1. 4H-SiC, Co atom occupying a Si lattice site (CoSi), 4H polytype, charge -2, spin 3/2, on the hexagonal site of Si, about C3v symmetry, nucleus: C with 4 Si at 1.87 to 1.90 Å, 4.77 Å from the atom with the most spin, mean of 9 alike: PBEsol on HSE06 geometries A$_{iso}$(¹³C) 3.74 MHz, b(¹³C) (where A∥ = a + 2b) 0.62 MHz, spin-up minus spin-down electron count in the atom's Voronoi cell 0.015 electrons